Computed values

Ga6N3P2As (space group C222), Se substituting for P, 1 in 4
functional: r2SCAN
a-axis lattice constant: 5.068 Å
unit cell dimension b: 14.93 Å
c-axis lattice parameter: 5.049 Å
average bond length at the dopant site (4 nearest neighbors): 2.474 Å
ΔV_atom/V_atom: 2.138 %

trigonal Al3Ru6TaTi2 (space group P-3m1, No. 164)
functional: r2SCAN
a-axis lattice constant: 4.304 Å
c-axis lattice parameter: 10.54 Å

orthorhombic Sc3CAs (space group Cmcm, No. 63)
functional: r2SCAN
a-axis lattice constant: 3.566 Å
unit cell dimension b: 11.22 Å
c-axis lattice parameter: 8.657 Å

triclinic Ga5InAs3Sb3 (space group P1, No. 1)
functional: r2SCAN
a-axis lattice constant: 4.225 Å
unit cell dimension b: 7.331 Å
c-axis lattice parameter: 11.13 Å

tetragonal Si5GeSn4 (space group I-4m2, No. 119)
functional: r2SCAN
a-axis lattice constant: 4.191 Å
c-axis lattice parameter: 29.62 Å

hexagonal SnCuZr (space group P-6m2, No. 187), Pb(Sn) center, 1 in 12
functional: r2SCAN
a-axis lattice constant: 4.426 Å
c-axis lattice parameter: 6.680 Å
average bond length at the dopant site (3 nearest neighbors): 2.636 Å
ΔV_atom/V_atom: 0.463 %

Mn2TiS4 (space group C2/m)
functional: PBEsol
a-axis lattice constant: 12.37 Å
unit cell dimension b: 3.285 Å
c-axis lattice parameter: 5.872 Å
mass per unit volume: 4.474 g/cc
mean nearest-neighbour (NN) spacing: 2.328 Å
lattice parameter β (conventional cell): 117.2 deg

trigonal Al6In2As7Sb (space group P3m1, No. 156), Ge(Al) center (site 1 of 6), 1 in 18
functional: r2SCAN
a-axis lattice constant: 4.119 Å
c-axis lattice parameter: 27.24 Å
average bond length at the dopant site (4 nearest neighbors): 2.590 Å
ΔV_atom/V_atom: 0.304 %

tetragonal AgLa5Mg4 (space group P4/mmm, No. 123), Cu(Ag) center, 1 in 4
functional: r2SCAN
a-axis lattice constant: 3.942 Å
c-axis lattice parameter: 19.63 Å
average bond length at the dopant site (8 nearest neighbors): 3.237 Å
ΔV_atom/V_atom: -0.600 %

tetragonal InCu3Sr2Ge4 (space group P-4m2, No. 115), Ga(In) center, 1 in 4
functional: r2SCAN
a-axis lattice constant: 4.265 Å
c-axis lattice parameter: 10.73 Å
average bond length at the dopant site (8 nearest neighbors): 2.787 Å
ΔV_atom/V_atom: -1.112 %

hexagonal GaMg2 (space group P-62m, No. 189), Ca(Mg) center (13-fold site), 1 in 18
functional: r2SCAN
a-axis lattice constant: 7.764 Å
c-axis lattice parameter: 3.473 Å
average bond length at the dopant site (13 nearest neighbors): 3.228 Å
ΔV_atom/V_atom: 2.484 %

monoclinic RhTeBr (space group C2/m, No. 12)
functional: HSE06+D3
a-axis lattice constant: 13.49 Å
unit cell dimension b: 3.720 Å
c-axis lattice parameter: 6.766 Å
mass per unit volume: 6.846 g/cc
mean nearest-neighbour (NN) spacing: 2.584 Å
lattice parameter β (conventional cell): 117.5 deg